Computed values

Compound & Symmetry & System & Theory & Remark & Result \\
\hline
monoclinic HfO2 & P21/c & Ni on Hf's site, in its lowest form at each charge & r2SCAN & the supercell may bias an open shell's anisotropy; not checked against measurements & lowest eigenvalue of the elastic dipole tensor in charge state -2, with the Fermi level at the VBM (positive for lattice expansion) -4.4 eV; middle of the three eigenvalues of the elastic dipole P, charge state q = -2, Fermi level pinned at the VBM, P > 0 for expansion 1.0 eV; P$_1$ in the -2 charge state for E$_F$ = E$_v$ (elastic dipole principal values ordered P$_1$ ≥ P$_2$ ≥ P$_3$, positive for dilatation of the crystal) 8.0 eV \\
diamond cubic Si & Fd$\bar{3}$m & substitutional Co, lowest formation energy configuration for each q & DD-r²SCAN & - & minimum principal component of the elastic dipole tensor for q = 0 (positive = expansive) -5.9 eV; P$_2$ (q = 0), elastic dipole tensor eigenvalue with P$_1$ ≤ P$_2$ ≤ P$_3$ (positive for expansion) -5.9 eV; largest principal value of the elastic dipole tensor in charge state 0 (positive for lattice expansion) 2.3 eV \\
α-Al2O3 & R-3c & Ge on Al's site, in its lowest form at each charge & HSE06 & not checked against measurements & lowest eigenvalue of the elastic dipole tensor in charge state +1, with the Fermi level at the VBM (positive for lattice expansion) -0.1 eV; middle of the three eigenvalues of the elastic dipole P, charge state q = +1, Fermi level pinned at the VBM, P > 0 for expansion -0.1 eV; P$_1$ in the +1 charge state for E$_F$ = E$_v$ (elastic dipole principal values ordered P$_1$ ≥ P$_2$ ≥ P$_3$, positive for dilatation of the crystal) 7.7 eV \\
4H-SiC & P63mc & B on C's site, in its lowest form at each charge & r2SCAN & not checked against measurements & lowest eigenvalue of the elastic dipole tensor in charge state -1, with the Fermi level at the VBM (positive for lattice expansion) 6.0 eV; middle of the three eigenvalues of the elastic dipole P, charge state q = -1, Fermi level pinned at the VBM, P > 0 for expansion 6.0 eV; P$_1$ in the -1 charge state for E$_F$ = E$_v$ (elastic dipole principal values ordered P$_1$ ≥ P$_2$ ≥ P$_3$, positive for dilatation of the crystal) 10.1 eV \\